Relaxed structures from a DFT study of interstitial Ni at the P core of the 90° Shockley partial in GaP (F-43m)

They can include metastable forms and reference structures, such as a clean host or a free molecule. Learned potentials proposed many of the starting structures, and made any amorphous part.

The defect in the dipole's cell (Ga288NiP288), relaxed in r2SCAN:
577
Lattice="18.8726 -18.9398 0.0166 21.1277 18.9398 -0.0294 0 0 15.4207" pbc="T T T"
P 19.645 -16.177 0.014
Ga 21.85 -15.379 0.014
P 15.078 -13.014 0.014
P 21.751 -13.016 0.009
Ga 17.311 -12.219 0.015
P 17.279 -9.853 0.01
P 10.556 -9.843 0.02
Ga 19.51 -9.069 0.007
P 19.546 -6.705 0.005
Ga 28.363 -5.982 0.014
Ga 8.265 -5.872 0.018
Ga 15.103 -5.896 0.001
Ga 21.774 -5.915 0.001
P 28.407 -3.62 0.004
P 34.825 -3.638 0.001
P 8.177 -3.513 0.015
P 21.896 -3.55 -0.003
Ga 3.658 -2.754 0.016
Ga 17.499 -2.753 -0.002
P 17.836 -0.405 -0.002
Ga 1.056 0.399 0.019
Ga 7.595 0.391 0.05
P 34.087 2.705 0.031
P 20.336 2.761 -0.007
P 13.815 2.886 -0.009
Ga 16.006 3.607 -0.002
Ga 22.574 3.563 -0.01
Ga 36.309 3.56 0.008
P 16.075 5.95 0.004
P 22.683 5.923 -0.004
P 29.426 5.871 0.031
Ga 18.279 6.722 -0.003
Ga 24.922 6.706 0.001
Ga 31.664 6.71 -0.018
P 11.669 9.046 -0.014
P 18.296 9.075 0.001
P 24.956 9.072 -0.001
Ga 13.877 9.809 0.022
Ga 20.506 9.866 -0.006
Ga 27.191 9.869 0.01
P 20.466 12.226 -0.01
P 27.165 12.237 -0.004
Ga 16.045 12.951 -0.007
Ga 22.68 13.021 -0.011
P 22.568 15.381 -0.019
Ga 18.124 16.139 -0.015
P 3.301 -0.4 0.07
Ga 29.392 3.481 0.077
P 13.85 12.156 0.061
Ga 30.616 -2.923 0.191
Ga 13.39 0.588 0.232
P 31.167 -0.641 0.652
Ga 11.166 0.584 1.293
P 33.189 -0.634 1.561
P 11.774 -3.425 1.789
P 10.555 2.829 1.825
P 16.335 -16.169 1.947
Ga 18.551 -15.369 1.944
P 18.434 -13.01 1.939
P 25.042 -12.984 1.913
Ga 13.945 -12.235 1.945
Ga 20.652 -12.224 1.936
P 13.913 -9.853 1.936
P 20.615 -9.863 1.932
P 27.217 -9.865 1.913
Ga 16.162 -9.06 1.939
Ga 22.829 -9.071 1.93
Ga 29.438 -9.147 1.925
P 29.427 -6.813 1.929
P 16.198 -6.69 1.941
P 22.856 -6.713 1.927
P 9.451 -6.624 1.941
Ga 18.446 -5.91 1.934
Ga 25.071 -5.942 1.923
Ga 11.712 -5.81 1.875
P 25.161 -3.579 1.918
P 18.573 -3.546 1.937
Ga 33.727 -2.913 1.94
Ga 27.372 -2.826 1.929
Ga 14.126 -2.695 1.903
Ga 20.82 -2.747 1.922
P 27.685 -0.463 1.86
P 21.146 -0.394 1.903
Ga 16.836 0.397 1.95
Ga 23.409 0.405 1.852
Ga 37.762 0.413 1.902
Ni 33.665 1.44 1.935
P 4.074 2.763 1.924
P 17.044 2.76 1.925
P 23.693 2.759 1.907
Ga 25.969 3.525 1.915
Ga 6.244 3.609 1.891
Ga 19.256 3.557 1.925
Ga 12.718 3.669 1.897
P 19.361 5.918 1.925
P 26.053 5.899 1.923
P 32.791 5.918 1.926
P 12.765 5.996 1.923
Ga 8.37 6.736 1.873
Ga 14.98 6.716 1.931
Ga 21.58 6.716 1.924
P 14.985 9.059 1.946
P 21.614 9.079 1.924
P 28.334 9.071 1.939
Ga 17.187 9.846 1.93
Ga 23.839 9.875 1.925
P 17.148 12.201 1.929
P 23.812 12.24 1.921
Ga 19.349 12.996 1.921
Ga 26.041 13.048 1.926
P 19.239 15.353 1.91
Ga 21.43 16.168 1.907
P 21.113 18.53 1.909
Ga 9.437 -9.018 1.954
Ga 31.621 -6.061 2.029
P 4.826 -3.528 1.951
Ga 7.059 -2.682 1.982
P 14.64 -0.381 1.976
Ga 4.452 0.407 1.982
Ga 32.721 3.584 1.969
Ga 28.307 6.681 1.965
P 31.568 -3.724 2.147
P 6.737 -0.327 2.101
P 30.437 2.667 2.07
Ga 29.849 0.354 2.334
P 11.319 -0.348 3.521
Ga 26.593 0.382 3.744
Ga 26.118 -9.115 3.845
P 12.815 -6.627 3.836
P 28.329 -3.77 3.842
P 21.892 -3.554 3.849
Ga 24.115 -2.768 3.842
Ga 10.758 -2.64 3.769
P 24.388 -0.41 3.818
P 36.692 -0.435 3.809
Ga 1.079 0.404 3.846
Ga 34.47 0.394 3.848
P 13.745 2.765 3.812
P 20.348 2.762 3.848
P 34.096 2.779 3.837
P 7.284 2.887 3.839
Ga 15.952 3.544 3.847
Ga 22.587 3.559 3.84
Ga 36.33 3.582 3.834
Ga 9.481 3.655 3.769
P 22.695 5.925 3.846
P 9.469 5.994 3.794
Ga 11.674 6.742 3.848
Ga 24.935 6.717 3.849
P 24.976 9.091 3.849
P 20.459 12.213 3.849
P 27.22 12.294 3.849
Ga 22.671 13.011 3.846
P 22.554 15.371 3.838
Ga 18.143 16.147 3.839
P 19.654 -16.174 3.872
Ga 21.86 -15.378 3.872
P 15.09 -13 3.871
P 21.749 -13.02 3.864
Ga 17.321 -12.213 3.866
Ga 23.953 -12.23 3.856
P 17.286 -9.852 3.863
P 23.91 -9.877 3.855
P 10.556 -9.849 3.881
Ga 19.516 -9.069 3.86
Ga 12.796 -9.018 3.86
P 26.117 -6.774 3.851
P 19.551 -6.708 3.857
Ga 28.336 -6.092 3.856
Ga 15.083 -5.869 3.867
Ga 21.774 -5.915 3.853
Ga 8.338 -5.766 3.875
P 34.841 -3.606 3.875
P 15.181 -3.5 3.874
P 8.359 -3.354 3.877
Ga 3.636 -2.763 3.868
Ga 17.473 -2.737 3.862
P 3.304 -0.405 3.866
P 17.831 -0.39 3.911
Ga 13.53 0.387 3.886
Ga 20.084 0.404 3.862
P 27.051 2.715 3.875
P 16.046 5.905 3.856
P 29.42 5.862 3.92
Ga 18.257 6.695 3.851
Ga 31.665 6.702 3.882
P 11.666 9.078 3.853
P 18.285 9.053 3.853
Ga 13.886 9.804 3.88
Ga 20.495 9.853 3.852
Ga 27.216 9.906 3.86
P 13.868 12.143 3.917
Ga 16.047 12.969 3.86
Ga 29.364 3.47 3.993
Ga 30.446 -2.924 4.082
Ga 7.731 0.581 4.1
P 29.886 -0.613 4.616
Ga 9.95 0.576 5.164
P 27.813 -0.605 5.5
P 33.437 -0.462 5.711
Ga 37.78 0.408 5.74
P 10.524 2.822 5.68
Ga 12.725 3.574 5.747
Ga 8.375 6.731 5.737
P 16.316 -16.172 5.797
Ga 18.54 -15.376 5.801
P 18.428 -13.014 5.797
P 25.042 -12.981 5.796
Ga 13.952 -12.207 5.796
Ga 20.648 -12.229 5.794
P 20.61 -9.867 5.79
P 27.223 -9.863 5.774
P 13.928 -9.836 5.783
Ga 16.172 -9.055 5.789
Ga 22.824 -9.077 5.781
Ga 29.437 -9.121 5.798
Ga 9.437 -9.019 5.808
P 29.432 -6.782 5.804
P 16.209 -6.691 5.782
P 22.847 -6.721 5.782
P 9.449 -6.627 5.802
Ga 25.064 -5.963 5.779
Ga 18.453 -5.912 5.784
Ga 11.708 -5.812 5.783
P 4.802 -3.553 5.789
P 18.581 -3.552 5.779
P 25.136 -3.608 5.776
P 11.761 -3.423 5.779
Ga 27.346 -2.913 5.752
Ga 20.826 -2.752 5.778
Ga 33.739 -2.83 5.793
Ga 7.021 -2.696 5.786
Ga 14.084 -2.674 5.823
P 21.153 -0.4 5.784
Ga 4.296 0.399 5.825
Ga 16.683 0.404 5.831
Ga 23.379 0.417 5.763
P 4.068 2.767 5.788
P 17.024 2.757 5.78
P 23.673 2.769 5.779
Ga 19.249 3.547 5.773
Ga 32.914 3.537 5.801
Ga 6.248 3.61 5.789
Ga 25.932 3.555 5.777
P 12.754 5.93 5.761
P 19.357 5.912 5.778
P 26.041 5.92 5.785
P 32.846 5.91 5.784
Ga 14.963 6.693 5.785
Ga 21.579 6.706 5.774
Ga 28.293 6.705 5.822
P 14.98 9.042 5.804
P 21.612 9.07 5.778
P 28.329 9.087 5.795
Ga 17.185 9.831 5.78
Ga 23.837 9.862 5.777
P 17.154 12.185 5.778
P 23.804 12.226 5.772
Ga 19.35 12.999 5.778
Ga 26.03 13.029 5.771
P 19.242 15.36 5.772
Ga 21.436 16.174 5.768
P 21.151 18.541 5.755
Ga 31.637 -6.043 5.857
P 31.607 -3.699 5.934
P 6.483 -0.382 5.858
P 14.389 -0.324 5.942
P 30.678 2.704 5.917
Ga 31.288 0.411 6.206
P 9.797 -0.373 7.372
Ga 10.403 -2.664 7.618
P 24.544 -0.407 7.624
Ga 26.848 0.389 7.569
Ga 34.541 0.372 7.594
Ga 9.497 3.626 7.624
P 19.648 -16.174 7.731
Ga 21.853 -15.376 7.728
P 15.075 -13.01 7.726
P 21.753 -13.013 7.721
Ga 17.309 -12.218 7.725
Ga 23.95 -12.19 7.712
P 10.56 -9.854 7.734
P 17.278 -9.853 7.72
P 23.924 -9.84 7.71
Ga 19.51 -9.069 7.717
Ga 26.14 -9.074 7.7
Ga 12.803 -9.045 7.714
P 12.842 -6.668 7.69
P 19.546 -6.705 7.716
P 26.16 -6.719 7.708
Ga 28.377 -5.965 7.725
Ga 8.265 -5.871 7.731
Ga 15.102 -5.897 7.712
Ga 21.774 -5.915 7.711
P 28.44 -3.596 7.717
P 34.836 -3.647 7.706
P 8.177 -3.512 7.727
P 15.229 -3.537 7.706
P 21.898 -3.549 7.707
Ga 3.66 -2.754 7.73
Ga 17.497 -2.754 7.71
Ga 24.127 -2.755 7.697
P 17.835 -0.405 7.709
P 36.748 -0.42 7.674
Ga 1.07 0.402 7.744
Ga 20.064 0.406 7.693
P 27.11 2.736 7.671
P 34.081 2.715 7.716
P 7.336 2.776 7.696
P 20.333 2.761 7.705
P 13.815 2.886 7.701
Ga 16.005 3.607 7.708
Ga 22.571 3.564 7.703
Ga 36.31 3.566 7.705
P 16.075 5.95 7.713
P 22.682 5.924 7.708
P 29.432 5.868 7.742
P 9.465 5.967 7.659
Ga 11.675 6.709 7.686
Ga 18.279 6.723 7.707
Ga 24.921 6.707 7.713
Ga 31.679 6.693 7.714
P 11.67 9.048 7.696
P 18.296 9.076 7.711
P 24.956 9.073 7.711
Ga 13.878 9.811 7.732
Ga 20.506 9.865 7.706
Ga 27.191 9.869 7.723
P 20.467 12.225 7.706
P 27.165 12.238 7.707
Ga 16.049 12.944 7.703
Ga 22.681 13.02 7.702
P 22.571 15.38 7.697
Ga 18.127 16.15 7.697
P 3.31 -0.399 7.788
Ga 7.595 0.392 7.761
Ga 29.415 3.479 7.796
P 13.852 12.158 7.771
Ga 30.66 -2.894 7.92
Ga 13.39 0.587 7.942
P 31.263 -0.599 8.441
Ga 11.166 0.584 9.003
P 33.321 -0.6 9.357
P 11.774 -3.426 9.5
P 10.556 2.829 9.535
P 25.044 -12.982 9.625
Ga 20.648 -12.224 9.647
P 13.911 -9.863 9.647
P 20.614 -9.863 9.642
P 27.219 -9.863 9.623
Ga 16.157 -9.066 9.65
Ga 22.829 -9.07 9.64
Ga 29.44 -9.145 9.635
P 29.431 -6.809 9.64
P 22.857 -6.712 9.637
Ga 18.444 -5.912 9.644
Ga 25.074 -5.94 9.632
Ga 11.712 -5.811 9.586
P 25.166 -3.576 9.625
P 18.572 -3.547 9.647
Ga 33.749 -2.922 9.644
Ga 27.379 -2.825 9.636
Ga 14.126 -2.695 9.614
Ga 20.819 -2.748 9.631
P 27.699 -0.462 9.561
P 21.146 -0.394 9.613
Ga 23.409 0.407 9.561
Ga 37.757 0.412 9.62
P 4.076 2.763 9.637
P 17.042 2.761 9.636
P 23.697 2.76 9.617
Ga 32.841 3.438 9.647
Ga 25.976 3.524 9.625
Ga 6.245 3.61 9.602
Ga 19.254 3.558 9.636
Ga 12.718 3.669 9.607
P 32.794 5.841 9.633
P 19.36 5.919 9.635
P 26.055 5.898 9.633
P 12.765 5.996 9.633
Ga 8.371 6.738 9.583
Ga 14.98 6.715 9.641
Ga 21.579 6.716 9.636
P 21.614 9.079 9.636
P 28.335 9.069 9.649
Ga 17.188 9.844 9.641
Ga 23.839 9.875 9.637
P 17.149 12.198 9.641
P 23.812 12.24 9.633
Ga 19.346 13.001 9.633
Ga 26.041 13.048 9.637
P 19.234 15.361 9.625
Ga 21.427 16.169 9.621
P 21.109 18.531 9.625
P 16.322 -16.169 9.655
Ga 18.542 -15.369 9.657
P 18.429 -13.011 9.651
Ga 13.916 -12.25 9.655
Ga 9.441 -9.024 9.666
P 16.197 -6.694 9.652
P 9.452 -6.628 9.652
Ga 31.627 -6.062 9.742
P 4.827 -3.528 9.664
Ga 7.06 -2.681 9.693
P 14.639 -0.382 9.687
Ga 4.457 0.408 9.698
Ga 16.835 0.397 9.661
Ga 28.31 6.679 9.674
P 14.986 9.058 9.655
P 6.74 -0.327 9.813
P 30.489 2.656 9.771
P 31.587 -3.722 9.867
Ga 29.851 0.365 10.06
P 11.319 -0.348 11.232
Ga 26.598 0.383 11.446
Ga 34.295 0.391 11.425
P 12.815 -6.63 11.546
P 28.327 -3.775 11.55
Ga 24.114 -2.768 11.548
Ga 10.758 -2.64 11.48
P 24.392 -0.41 11.524
P 36.593 -0.414 11.483
P 13.745 2.765 11.523
P 7.285 2.887 11.55
Ga 22.587 3.558 11.549
Ga 36.298 3.552 11.547
Ga 9.482 3.654 11.48
P 9.469 5.993 11.504
P 22.553 15.371 11.549
Ga 18.119 16.169 11.542
P 19.65 -16.175 11.582
Ga 21.857 -15.378 11.582
P 15.068 -13.023 11.579
P 21.747 -13.021 11.574
Ga 17.304 -12.228 11.576
Ga 23.951 -12.231 11.566
P 10.56 -9.865 11.587
P 17.279 -9.864 11.573
P 23.908 -9.879 11.565
Ga 19.509 -9.076 11.569
Ga 26.117 -9.117 11.555
Ga 12.794 -9.023 11.567
P 26.115 -6.776 11.56
P 19.548 -6.713 11.567
Ga 28.335 -6.096 11.566
Ga 15.082 -5.871 11.577
Ga 21.772 -5.918 11.562
Ga 8.338 -5.766 11.584
P 21.891 -3.556 11.556
P 34.835 -3.62 11.591
P 15.181 -3.501 11.584
P 8.36 -3.355 11.587
Ga 3.635 -2.763 11.579
Ga 17.472 -2.738 11.572
P 3.301 -0.405 11.577
P 17.831 -0.39 11.622
Ga 1.074 0.403 11.559
Ga 13.53 0.387 11.596
Ga 20.084 0.404 11.572
P 27.072 2.714 11.577
P 34.047 2.74 11.56
P 20.348 2.762 11.558
Ga 15.951 3.544 11.558
P 16.046 5.905 11.567
P 22.696 5.924 11.556
P 29.426 5.861 11.627
Ga 11.673 6.741 11.558
Ga 18.256 6.695 11.563
Ga 24.935 6.716 11.558
Ga 31.68 6.677 11.571
P 11.666 9.076 11.563
P 18.284 9.053 11.565
P 24.977 9.091 11.559
Ga 13.886 9.799 11.59
Ga 20.494 9.854 11.563
Ga 27.217 9.906 11.568
P 13.868 12.135 11.628
P 20.457 12.215 11.559
P 27.221 12.293 11.559
Ga 16.046 12.961 11.574
Ga 22.67 13.012 11.557
Ga 29.397 3.472 11.688
Ga 30.444 -2.931 11.794
Ga 7.733 0.581 11.812
P 29.87 -0.621 12.312
Ga 9.951 0.576 12.875
P 27.804 -0.611 13.207
P 33.403 -0.464 13.385
Ga 37.729 0.4 13.424
P 10.524 2.822 13.391
Ga 8.374 6.728 13.447
P 16.3 -16.177 13.508
Ga 18.528 -15.381 13.507
P 18.421 -13.02 13.506
P 25.041 -12.983 13.506
Ga 13.947 -12.215 13.506
Ga 20.642 -12.233 13.502
P 20.606 -9.871 13.499
P 27.22 -9.866 13.483
P 13.926 -9.841 13.492
Ga 16.169 -9.059 13.498
Ga 22.82 -9.081 13.491
Ga 29.434 -9.126 13.508
Ga 9.438 -9.021 13.508
P 29.427 -6.789 13.515
P 16.208 -6.694 13.492
P 22.843 -6.724 13.491
P 9.45 -6.628 13.509
Ga 25.059 -5.967 13.488
Ga 18.452 -5.913 13.493
Ga 11.709 -5.813 13.491
P 4.803 -3.554 13.498
P 18.582 -3.553 13.488
P 25.127 -3.612 13.483
P 11.762 -3.423 13.489
Ga 27.336 -2.92 13.457
Ga 20.827 -2.753 13.487
Ga 33.723 -2.828 13.503
Ga 7.021 -2.696 13.496
Ga 14.084 -2.675 13.533
P 21.155 -0.401 13.492
Ga 4.296 0.398 13.534
Ga 16.683 0.404 13.542
Ga 23.383 0.416 13.469
P 4.068 2.766 13.496
P 17.024 2.758 13.49
P 23.677 2.768 13.484
Ga 19.249 3.547 13.483
Ga 32.905 3.525 13.538
Ga 6.247 3.609 13.498
Ga 12.726 3.574 13.458
Ga 25.939 3.552 13.477
P 12.754 5.93 13.471
P 19.357 5.911 13.488
P 26.042 5.918 13.492
P 32.842 5.901 13.498
Ga 14.963 6.692 13.496
Ga 21.579 6.706 13.484
Ga 28.293 6.705 13.526
P 14.979 9.04 13.515
P 21.612 9.069 13.487
P 28.329 9.086 13.503
Ga 17.184 9.83 13.492
Ga 23.837 9.862 13.486
P 17.152 12.183 13.492
P 23.804 12.226 13.482
Ga 19.345 13.004 13.483
Ga 26.03 13.028 13.481
P 19.232 15.367 13.472
Ga 21.427 16.176 13.474
P 21.118 18.54 13.451
Ga 31.633 -6.054 13.566
P 31.598 -3.715 13.643
P 6.483 -0.382 13.568
P 30.667 2.7 13.633
P 14.389 -0.324 13.652
Ga 31.253 0.4 13.898
P 9.797 -0.373 15.083
Ga 10.404 -2.664 15.328
P 24.542 -0.409 15.334
Ga 34.541 0.322 15.261
Ga 26.845 0.385 15.282
Ga 9.496 3.625 15.334
Ga 23.947 -12.194 15.421
P 23.919 -9.845 15.42
Ga 26.134 -9.082 15.41
Ga 12.804 -9.043 15.421
P 12.843 -6.667 15.4
P 26.149 -6.729 15.418
P 15.229 -3.537 15.416
Ga 24.125 -2.757 15.408
P 36.746 -0.435 15.383
Ga 20.066 0.405 15.402
P 27.097 2.733 15.38
P 7.336 2.775 15.405
P 9.464 5.966 15.369
Ga 11.675 6.708 15.397
